Simulation summary

Compound; System; Functional; Remark; log10 uptake rate ratio (H-terminated Si/Si₃N₄) at 150 °C; log10 uptake rate ratio (H-terminated Si/Si₃N₄) at 250 °C; log10 uptake rate ratio (H-terminated Si/Si₃N₄) at 350 °C
Si(100)-(2×1), with one H on each dimer atom versus amorphous Si3N4 with 4.3 NH2 and 4.3 NH per nm²; initial uptake of SiH3(NSi2H6) with no inhibitor, precursor at 10 Pa; transition-state theory on ωB97M-V//r²SCAN+rVV10 (no better than guessing on published processes); "r2SCAN+rVV10 missed its lab check on sticking probabilities; first steps on ideal surfaces, not a film's selectivity; one patch of a glass that a learned potential made; the slab has a lower form; this approach missed its lab check on selectivity; uptake on Si3N4 may be too low"; -11.1; -9.1; -7.8